Calculated properties

rVV10 gives SnTiMoS5Se in No. 8 (remark: doubtful: the cell and its end members may not have kept one structure) an alloy formation enthalpy from the Cm parent compounds SnTi2S5Se and SnMo2S5Se of 49.58 meV per atom.